| compound | symmetry | system | measured | method | remark | result |
|---|---|---|---|---|---|---|
| ordered W0.5Mo0.5S0.25Se1.75 | Cm | ε_biax = +1.5% in the (100) plane | - | GFN1-xTB (tight binding) | - | reciprocal of the direction-averaged inverse hole effective mass 0.609 m₀; elastic strain energy 4.698 meV per atom; ⟨σ∥⟩ (tension positive) 2.575 GPa |
| LaTaO2S2 | R-3m | - | - | DFT (PBEsol) | - | reciprocal of the direction-averaged inverse hole effective mass 0.774 m₀ |
| CuBiO2 | P3m1 | at 16 GPa | - | DFT (PBE) | doubtful | reciprocal of the direction-averaged inverse hole effective mass 1.265 m₀ |
| SrMg2N2 | P4mm | - | - | AM05 | doubtful | reciprocal of the direction-averaged inverse hole effective mass 1.140 m₀ |
| zinc indate (ZnIn2O4) | Pnma | - | - | DFT (PBEsol) | - | reciprocal of the direction-averaged inverse hole effective mass 1.610 m₀ |
| Li5PS4Cl2 | Amm2 | +1% (001) biaxial strain, out-of-plane dimension fixed | - | DFT (r2SCAN) | - | reciprocal of the direction-averaged inverse hole effective mass 1.554 m₀; elastic strain energy 0.767 meV per atom; ⟨σ∥⟩ (tension positive) 0.800 GPa |
| In2Al4PAs5 | Cm | - | - | PW91 | - | reciprocal of the direction-averaged inverse hole effective mass 0.213 m₀ |
| GeAs2S2Te2 | R3m | - | - | rVV10 | - | reciprocal of the direction-averaged inverse hole effective mass 0.499 m₀ |
| ordered In0.75Al0.125Ga0.125S | Amm2 | - | - | DFT (PBE) | - | reciprocal of the direction-averaged inverse hole effective mass 0.651 m₀ |
| MgZn3S4 | Pm | - | - | DFT (PBEsol) | - | reciprocal of the direction-averaged inverse hole effective mass 0.453 m₀ |
| anatase (titanium dioxide) | - | - | hole mass 0.8 m_e (anatase) | LDA+U | - | reciprocal of the direction-averaged inverse hole effective mass 1.452 m₀ |
| ordered ZnSi0.5Ge0.5P2 | Pc | - | - | MS2 | - | reciprocal of the direction-averaged inverse hole effective mass 0.353 m₀ |
| SnF2Br2 | Cmmm | ε_biax = +2.4% in the (010) plane | - | DFT (LDA) | doubtful | reciprocal of the direction-averaged inverse hole effective mass 1.793 m₀ |
| sodium orthovanadate (Na3VO4) | I-42m | lattice fixed to that of Ag3VO4 | - | DFT (PBEsol) | doubtful | reciprocal of the direction-averaged inverse hole effective mass 5.257 m₀ |
| HgZnS2 | P3m1 | - | - | DFT (PBE) | - | reciprocal of the direction-averaged inverse hole effective mass 0.172 m₀; polycrystalline shear modulus in the Voigt-Reuss-Hill approximation 21.59 GPa; E_Hill 57.52 GPa; elastic modulus C11 81.69 GPa; elastic modulus C12 42.77 GPa |
| cubic perovskite barium titanate | - | -4.5% (001) biaxial strain, out-of-plane dimension fixed | - | DFT (PBE) | doubtful | reciprocal of the direction-averaged inverse hole effective mass 1.108 m₀ |
| HfO2 | Pca21 | -1.6% uniaxial strain along [010] | - | SCAN | - | reciprocal of the direction-averaged inverse hole effective mass 2.229 m₀ |
| Sn2GeSe6 | - | ultrathin sheet, isotropic in-plane strain of +6% | - | TPSS | - | reciprocal of the direction-averaged inverse hole effective mass 2.021 m₀; elastic strain energy 63.50 meV per atom; average in-plane stress (tensile positive) 3.551 N/m |
| Zn4HfSiO8 | I-4 | - | - | DFT (r2SCAN) | doubtful | reciprocal of the direction-averaged inverse hole effective mass 3.250 m₀ |
| cassiterite (tin dioxide) | - | - | - | DFT (PBEsol) | - | reciprocal of the direction-averaged inverse hole effective mass 1.388 m₀ |
| silica (SiO2) | P6222 | under uniaxial strain of -3.6% in the [1-100] direction, other dimensions fixed | - | DFT (PBEsol) | doubtful | reciprocal of the direction-averaged inverse hole effective mass 2.485 m₀ |
| ordered Hf0.5Ti0.5O2 | C2/m | - | - | LAK | - | reciprocal of the direction-averaged inverse hole effective mass 3.405 m₀ |
| ordered Cd0.2Hg0.2Zn0.6S | R3m | ε_biax = -0.75% in the (11-20) plane | - | DFT (LDA) | - | reciprocal of the direction-averaged inverse hole effective mass 0.352 m₀; elastic strain energy 0.883 meV per atom; ⟨σ∥⟩ (tension positive) -0.900 GPa |
| beta-silicon nitride | - | +1% (0001) biaxial strain, out-of-plane dimension fixed | - | DFT (PBEsol) | - | reciprocal of the direction-averaged inverse hole effective mass 1.051 m₀; elastic strain energy 3.703 meV per atom; ⟨σ∥⟩ (tension positive) 5.788 GPa |
| tantalum pentoxide (Ta2O5) | Pmmn | - | - | DFT (PBEsol) | - | reciprocal of the direction-averaged inverse hole effective mass 2.167 m₀ |
| InGaAl2O6 | R3 | -2.4% biaxial strain in the (10-10) plane | - | DFT (PBEsol) | doubtful | reciprocal of the direction-averaged inverse hole effective mass 1.691 m₀ |
| CsRbSnFI5 | Imm2 | - | - | DFT (PBEsol) | doubtful | reciprocal of the direction-averaged inverse hole effective mass 0.847 m₀ |
| WMo3Te8 | P-6m2 | - | - | rev-vdW-DF2 | doubtful | reciprocal of the direction-averaged inverse hole effective mass 1.655 m₀ |
| ordered KTa0.5Nb0.5O3 | P4mm | ε_biax = +1% in the (001) plane | - | revPBE | doubtful | reciprocal of the direction-averaged inverse hole effective mass 1.571 m₀ |
| Pb2ZnCl6 | I4/mmm | - | - | DFT (PBE) | - | reciprocal of the direction-averaged inverse hole effective mass 0.890 m₀ |
| ordered Sn0.5Si0.5O2 | C2 | - | - | PW91 | - | reciprocal of the direction-averaged inverse hole effective mass 2.021 m₀ |
| HfGe4SiN8 | C2/m | under uniaxial strain of -2.25% in the [001] direction, other dimensions fixed | - | DFT (PBEsol) | - | reciprocal of the direction-averaged inverse hole effective mass 0.491 m₀; tension-positive uniaxial stress -11.05 GPa |